Li4Sr3P4 [Immm] by r2SCAN meta-GGA → electron density of states mass 1.4 m_e, effective density of conduction states at 300 K 4.1e+19 per cm³, distance to the next conduction band 1.10 eV, hole mass 0.44 m_e, hole density of states mass 0.60 m_e, effective density of valence states at 300 K 1.2e+19 per cm³
HgAg3Br2F6 [C2/m] by r2SCAN meta-GGA → electron density of states mass 2.1 m_e, effective density of conduction states at 300 K 7.6e+19 per cm³, distance to the next conduction band of its spin 0.06 eV, hole mass 0.97 m_e, hole density of states mass 0.91 m_e, effective density of valence states at 300 K 2.2e+19 per cm³
PdCuTl2F6 [I4/mmm] by r2SCAN meta-GGA → electron density of states mass 1.6 m_e, effective density of conduction states at 300 K 4.9e+19 per cm³, distance to the next conduction band of its spin 0.25 eV, hole mass 1.7 m_e, hole density of states mass 3.3 m_e, effective density of valence states at 300 K 1.5e+20 per cm³
Ni(VO)2(PO4)2 [P21/c] by r2SCAN+U → electron density of states mass 15 m_e, effective density of conduction states at 300 K 1.5e+21 per cm³, distance to the next conduction band of its spin 0.00 eV, hole mass 47 m_e, hole density of states mass 19 m_e, effective density of valence states at 300 K 2.1e+21 per cm³
AcAgK2F8 [P-1] by r2SCAN meta-GGA → electron density of states mass 21 m_e, effective density of conduction states at 300 K 2.3e+21 per cm³, distance to the next conduction band 4.86 eV, hole mass 35 m_e, hole density of states mass 22 m_e, effective density of valence states at 300 K 2.7e+21 per cm³
Co2MgSrF8 [P2/m] by r2SCAN+U → electron density of states mass 36 m_e, effective density of conduction states at 300 K 5.5e+21 per cm³, distance to the next conduction band of its spin 0.00 eV, hole mass 44 m_e, hole density of states mass 17 m_e, effective density of valence states at 300 K 1.8e+21 per cm³
Nb2TiZnO8 [P2] by r2SCAN meta-GGA → electron density of states mass 8.1 m_e, effective density of conduction states at 300 K 5.7e+20 per cm³, distance to the next conduction band 0.09 eV, hole mass 3.2 m_e, hole density of states mass 6.3 m_e, effective density of valence states at 300 K 3.9e+20 per cm³
InLaTeO6 [P-31c] by r2SCAN meta-GGA → electron density of states mass 0.51 m_e, effective density of conduction states at 300 K 9e+18 per cm³, distance to the next conduction band 0.71 eV, hole mass 5.0 m_e, hole density of states mass 9.5 m_e, effective density of valence states at 300 K 7.3e+20 per cm³